First-principles data

When ZrSnO3 (R-3) is calculated with r²SCAN's bands fitted to HSE06's (with spin-orbit coupling), the Eg of the adopted band structure in HSE06 with spin-orbit interaction is 2.80 eV.
When Ag2PdO2 (Immm) is calculated with r²SCAN's bands fitted to HSE06's (with spin-orbit coupling), the Eg of the adopted band structure in HSE06 with spin-orbit interaction is 1.10 eV.
When CuZn2AlTe4 (I-42m) is calculated with r²SCAN's bands fitted to HSE06's (with spin-orbit coupling), the Eg of the adopted band structure in HSE06 with spin-orbit interaction is 2.04 eV.
When HgGeN2 (Pna21) is calculated with r²SCAN's bands fitted to HSE06's (with spin-orbit coupling), the Eg of the adopted band structure in HSE06 with spin-orbit interaction is 1.15 eV.
When chalcopyrite MgSnAs2 is calculated with r²SCAN's bands fitted to HSE06's (with spin-orbit coupling), the Eg of the adopted band structure in HSE06 with spin-orbit interaction is 1.43 eV.
We ran r²SCAN's bands fitted to HSE06's (with spin-orbit coupling) on zinc-blende InP (F-43m) and found that its Eg of the adopted band structure in HSE06 with spin-orbit interaction is 1.33 eV.
When PbSb2Te4 (R-3m) is calculated with r²SCAN's bands fitted to HSE06's (with spin-orbit coupling), the Eg of the adopted band structure in HSE06 with spin-orbit interaction is 0.06 eV.
We ran r²SCAN's bands fitted to HSE06's (with spin-orbit coupling) on Ga2GeTe (I-42d) and found that its Eg of the adopted band structure in HSE06 with spin-orbit interaction is 0.83 eV.
We ran r²SCAN's bands fitted to HSE06's (with spin-orbit coupling) on Ag2MgSiSe4 (I-4) (temperature: 600, bands: hse06, carriers: electrons, doping: 19) and found that its Eg of the adopted band structure in HSE06 with spin-orbit interaction is 2.15 eV.
When Li2InAlSe4 (I-4) is calculated with r²SCAN's bands fitted to HSE06's (with spin-orbit coupling), the Eg of the adopted band structure in HSE06 with spin-orbit interaction is 3.12 eV.
We ran r²SCAN's bands fitted to HSE06's (with spin-orbit coupling) on Tl2Cu2HfS4 (C2/m) and found that its Eg of the adopted band structure in HSE06 with spin-orbit interaction is 1.07 eV.
When Rb2HgSnTe4 (I-42m) is calculated with r²SCAN's bands fitted to HSE06's (with spin-orbit coupling), the Eg of the adopted band structure in HSE06 with spin-orbit interaction is 1.08 eV.
When Bi2OF4 (C2/c) is calculated with r²SCAN's bands fitted to HSE06's (with spin-orbit coupling), the Eg of the adopted band structure in HSE06 with spin-orbit interaction is 4.94 eV.
We ran r²SCAN's bands fitted to HSE06's (with spin-orbit coupling) on Cd3Te2S (Cc) (temperature: 600, bands: hse06, carriers: electrons, doping: 19) and found that its Eg of the adopted band structure in HSE06 with spin-orbit interaction is 1.29 eV.
When SrGa4Se7 (Pc) (temperature: 900, bands: hse06, carriers: holes, doping: 19) is calculated with r²SCAN's bands fitted to HSE06's (with spin-orbit coupling), the Eg of the adopted band structure in HSE06 with spin-orbit interaction is 2.55 eV.
We ran r²SCAN's bands fitted to HSE06's (with spin-orbit coupling) on AcAs (Fm-3m) (temperature: 300, bands: hse06, carriers: holes, doping: 19) and found that its Eg of the adopted band structure in HSE06 with spin-orbit interaction is 0.27 eV.
We ran r²SCAN's bands fitted to HSE06's (with spin-orbit coupling) on Zn2SiTe4 (I-4) (temperature: 600, bands: hse06, carriers: electrons, doping: 19) and found that its Eg of the adopted band structure in HSE06 with spin-orbit interaction is 1.43 eV.
We ran r²SCAN's bands fitted to HSE06's (with spin-orbit coupling) on PbSiO3 (R-3) and found that its Eg of the adopted band structure in HSE06 with spin-orbit interaction is 3.22 eV.
When ZnAl2Se2S2 (C2) is calculated with r²SCAN's bands fitted to HSE06's (with spin-orbit coupling), the Eg of the adopted band structure in HSE06 with spin-orbit interaction is 3.53 eV.
We ran r²SCAN's bands fitted to HSE06's (with spin-orbit coupling) on half-Heusler TaFeSb (F-43m) and found that its Eg of the adopted band structure in HSE06 with spin-orbit interaction is 1.57 eV.
When Nb2Ni3Se8 (Pbam) is calculated with r²SCAN's bands fitted to HSE06's (with spin-orbit coupling), the Eg of the adopted band structure in HSE06 with spin-orbit interaction is 0.63 eV.
We ran r²SCAN's bands fitted to HSE06's (with spin-orbit coupling) on Cd2Ge2AsP3 (C2) and found that its Eg of the adopted band structure in HSE06 with spin-orbit interaction is 1.34 eV.
When BeAl2SiN4 (Pc) (temperature: 900, bands: hse06, carriers: holes, doping: 19) is calculated with r²SCAN's bands fitted to HSE06's (with spin-orbit coupling), the Eg of the adopted band structure in HSE06 with spin-orbit interaction is 6.42 eV.
We ran r²SCAN's bands fitted to HSE06's (with spin-orbit coupling) on B1 MgS and found that its Eg of the adopted band structure in HSE06 with spin-orbit interaction is 3.79 eV.
When Li2HgSiTe4 (I-42m) is calculated with r²SCAN's bands fitted to HSE06's (with spin-orbit coupling), the Eg of the adopted band structure in HSE06 with spin-orbit interaction is 1.36 eV.
When orthorhombic CaZrO3 is calculated with r²SCAN's bands fitted to HSE06's (with spin-orbit coupling), the Eg of the adopted band structure in HSE06 with spin-orbit interaction is 5.63 eV.
We ran r²SCAN's bands fitted to HSE06's (with spin-orbit coupling) on chalcopyrite GaAs0.5P0.5 and found that its Eg of the adopted band structure in HSE06 with spin-orbit interaction is 1.99 eV.
We ran r²SCAN's bands fitted to HSE06's (with spin-orbit coupling) on LiGe3SbTe5 (R3m) and found that its Eg of the adopted band structure in HSE06 with spin-orbit interaction is 0.41 eV.
We ran r²SCAN's bands fitted to HSE06's (with spin-orbit coupling) on CaCd2S3 (Imm2) and found that its Eg of the adopted band structure in HSE06 with spin-orbit interaction is 2.94 eV.
We ran r²SCAN's bands fitted to HSE06's (with spin-orbit coupling) on Zn3Sn2O7 (Cmc21) and found that its Eg of the adopted band structure in HSE06 with spin-orbit interaction is 2.99 eV.
We ran r²SCAN's bands fitted to HSE06's (with spin-orbit coupling) on MgCd3Te4 (Amm2) and found that its Eg of the adopted band structure in HSE06 with spin-orbit interaction is 1.64 eV.
We ran r²SCAN's bands fitted to HSE06's (with spin-orbit coupling) on HgGa4As4Se (Imm2) (temperature: 600, bands: hse06, carriers: electrons, doping: 19) and found that its Eg of the adopted band structure in HSE06 with spin-orbit interaction is 0.96 eV.